Rb2Zr4O3N3 in P3m1 by DFT (r2SCAN) => ρ 6.07 g/cc, E_hull (compound itself excluded from the hull) 144 meV atom⁻¹, atomization energy per atom 6.09 eV/atom, DOS at E_F 0.25 per eV per atom